First-principles data

We ran r2SCAN+rVV10 on C11H8N2 in P-1 and found that its hole effective mass m_h* at 7° to the [111] axis is 5.7 m0, its hole effective mass m_h* at 20° to the [11̄1] axis is 9.4 m0 and its hole effective mass m_h* at 22° to the [101̄] axis is 17 m0.

We ran r2SCAN+U on Ra₂La₂Fe₄O₁₁ in Cmmm, No. 65 and found that its hole mass parallel to the c-axis is 1.4 m0, its hole effective mass along the a axis is 1.6 m0 and its hole effective mass along the b axis is 43 m0.

When Rb₂W₃O₉(TeO₃) in P31c, No. 159 is calculated with r2SCAN, the valence-band hole effective mass within the ab plane is 8.8 m0 and the hole mass parallel to the c-axis is 7.0 m0.

When Ba3BiFe2O8 in P-3m1 is calculated with r2SCAN+U, the valence-band hole effective mass within the ab plane is 22 m0 and the hole mass parallel to the c-axis is 46 m0.